- TlAu5K3 (Imma), after r2SCAN structural relaxation, unit cell with a < c < b: HSE06 + Boltzmann transport with a constant mean free path (remark: not checked against measurements) Δρ_⊥/ρ_0 (orbital, averaged over three axes, Bλ = 100 T·nm) 4.6 %, Δρ_⊥/ρ_0 (orbital, averaged over three axes, Bλ = 1000 T·nm) 91 %, three-axis-averaged longitudinal orbital magnetoresistance at Bλ = 100 T·nm 2.9 %, three-axis-averaged longitudinal orbital magnetoresistance at Bλ = 1000 T·nm 35 %
- In3Pt2 (P-3m1), r2SCAN-relaxed structure: LAK + Boltzmann transport with a constant mean free path (remark: not checked against measurements) Δρ_⊥/ρ_0 (orbital, averaged over three axes, Bλ = 100 T·nm) 0.87 %, Δρ_⊥/ρ_0 (orbital, averaged over three axes, Bλ = 1000 T·nm) 24 %, three-axis-averaged longitudinal orbital magnetoresistance at Bλ = 100 T·nm 0.41 %, three-axis-averaged longitudinal orbital magnetoresistance at Bλ = 1000 T·nm 9.5 %
- chromium tetraboride (Immm), r²SCAN geometry, a < b < c setting: PBEsol + Boltzmann transport with a constant mean free path (remark: not checked against measurements; the lattice has imaginary phonons at 295 K in one or more functionals) Δρ_⊥/ρ_0 (orbital, averaged over three axes, Bλ = 100 T·nm) 1.9 %, Δρ_⊥/ρ_0 (orbital, averaged over three axes, Bλ = 1000 T·nm) 58 %, three-axis-averaged longitudinal orbital magnetoresistance at Bλ = 100 T·nm 0.93 %, three-axis-averaged longitudinal orbital magnetoresistance at Bλ = 1000 T·nm 20 %
- FeB-type NiY, crystal structure from r²SCAN, cell edges b, c, a in order of increasing length: HSE06 + Boltzmann transport with a constant mean free path (remark: not checked against measurements) Δρ_⊥/ρ_0 (orbital, averaged over three axes, Bλ = 100 T·nm) 1.0 %, Δρ_⊥/ρ_0 (orbital, averaged over three axes, Bλ = 1000 T·nm) 35 %, three-axis-averaged longitudinal orbital magnetoresistance at Bλ = 100 T·nm 0.68 %, three-axis-averaged longitudinal orbital magnetoresistance at Bλ = 1000 T·nm 20 %
- Ga5Pd (I4/mcm), r2SCAN-relaxed structure: r2SCAN + Boltzmann transport with a constant mean free path (remark: not checked against measurements) Δρ_⊥/ρ_0 (orbital, averaged over three axes, Bλ = 100 T·nm) 4.2 %, Δρ_⊥/ρ_0 (orbital, averaged over three axes, Bλ = 1000 T·nm) 110 %, three-axis-averaged longitudinal orbital magnetoresistance at Bλ = 100 T·nm 1.9 %, three-axis-averaged longitudinal orbital magnetoresistance at Bλ = 1000 T·nm 28 %
- BiPd3 (Pmma), r2SCAN-relaxed structure, c < b < a: r2SCAN with spin–orbit coupling + Boltzmann transport with a constant mean free path (remark: not checked against measurements) Δρ_⊥/ρ_0 (orbital, averaged over three axes, Bλ = 100 T·nm) 2.7 %, Δρ_⊥/ρ_0 (orbital, averaged over three axes, Bλ = 1000 T·nm) 57 %, three-axis-averaged longitudinal orbital magnetoresistance at Bλ = 100 T·nm 1.1 %, three-axis-averaged longitudinal orbital magnetoresistance at Bλ = 1000 T·nm 16 %
- Rh2KAs2 (I4/mmm), r2SCAN-relaxed structure: LAK + Boltzmann transport with a constant mean free path (remark: not checked against measurements) Δρ_⊥/ρ_0 (orbital, averaged over three axes, Bλ = 100 T·nm) 1.5 %, Δρ_⊥/ρ_0 (orbital, averaged over three axes, Bλ = 1000 T·nm) 45 %, three-axis-averaged longitudinal orbital magnetoresistance at Bλ = 100 T·nm 0.26 %, three-axis-averaged longitudinal orbital magnetoresistance at Bλ = 1000 T·nm 8.8 %
- SnAuCa (Imm2), r²SCAN geometry, a < b < c setting: HSE06 + Boltzmann transport with a constant mean free path (remark: not checked against measurements) Δρ_⊥/ρ_0 (orbital, averaged over three axes, Bλ = 100 T·nm) 0.94 %, Δρ_⊥/ρ_0 (orbital, averaged over three axes, Bλ = 1000 T·nm) 31 %, three-axis-averaged longitudinal orbital magnetoresistance at Bλ = 100 T·nm 0.25 %, three-axis-averaged longitudinal orbital magnetoresistance at Bλ = 1000 T·nm 5.2 %